Simulation summary

We ran r2SCAN meta-GGA on an O atom (bonded to 1 Ga and 3 Zn; 3.32 Å from the defect) at an O vacancy (charge +2; the missing O was bonded to 1 In, 2 Ga and 1 Zn; nearest metals In at 2.3 Å, Zn at 2.3 Å, Ga at 2.4 Å, Ga at 2.7 Å and Ga at 2.9 Å) in amorphous InGaZnO4 (remark: such values missed their lab check; a learned potential made the glass; includes a lasting rearrangement of the glass) and found that its nuclear quadrupole coupling constant C_Q of ¹⁷O is -3.83 MHz and its η_Q is 0.72.

When an O atom (bonded to 1 In and 3 Zn; 3.50 Å from the defect) at an O vacancy holding one H (charge -1; as H on metal; the missing O was bonded to 1 In, 1 Ga and 2 Zn; nearest metals Zn at 2.0 Å, Ga at 2.0 Å, In at 2.1 Å, Zn at 2.3 Å and Zn at 3.4 Å) in amorphous In-Ga-Zn oxide (In:Ga:Zn = 1:1:2) is calculated with LAK on r²SCAN geometries (remark: such values missed their lab check; a learned potential made the glass; it may ionize in a larger cell; metals trap two of the electrons, and in HSE06 such forms are almost never as stable as charge +1), the nuclear quadrupole coupling constant C_Q of ¹⁷O is 1.40 MHz.